volume diffusion of Ga in fcc Rh; DFT (r2SCAN) (remark: this method missed its lab check); migration barrier of the pair of substitutional Ga and a vacancy on Rh sites 1.64 eV